Simulation summary

Calculations on Fe₂O(CO₃)₂ [C2/c] with r2SCAN with spin–orbit coupling yield a MAE per unit volume of 0.012 MJ/m³ and an E_MCA of 0.0052 meV per magnetic atom. With r²SCAN, we obtain for La₂Pd₄AuGa₃ [P-4m2] an abs(C_Q) for Au of 30.5 MHz and a position of the highest-frequency peak in the gold NQR spectrum of 15.3 MHz.